HfZrO4 in Pc, interstitial P, an ordered alloy, in the lowest form on its migration path / HSE06 (remark: a rival form or path lies close; not checked against measurements) / lowest principal value of the elastic dipole tensor for q = -1, E<sub>F</sub> = E<sub>VBM</sub> (positive = expansive) 9.9 eV / intermediate principal value of the force dipole tensor (elastic dipole, positive for dilation of the crystal) in the -1 charge state, E<sub>F</sub> at the valence band top 26.5 eV / P<sub>1</sub> in the -1 charge state for E<sub>F</sub> = E<sub>v</sub> (elastic dipole principal values ordered P<sub>1</sub> ≥ P<sub>2</sub> ≥ P<sub>3</sub>, positive for dilatation of the crystal) 34.0 eV